Computed values

| Crystal | Symmetry | Case | Functional | Remark | Result |
|---|---|---|---|---|---|
| monoclinic CaC$_2$-III | - | - | PET-MAD-S 1.6+D3(BJ) (machine-learned potential) | - | lowest ω$_{opt}$(Γ) (< 0 if imaginary) 113.2 cm^-1 |
| Sn$_7$C | Amm2 | - | HSE06 | - | V/N 29.7 A^3/atom |
| Cu$_2$ScYTe$_4$ | P2/m | - | PET-OMat-S (machine-learned potential) | without LO-TO splitting | highest Γ-point phonon frequency 210 cm^-1 |
| FeMn$_2$Ti$_3$ | P4/mmm | biaxially strained by +3% in the (001) plane, cell otherwise fixed | PBEsol | - | magnetization M 0.22 μB per atom |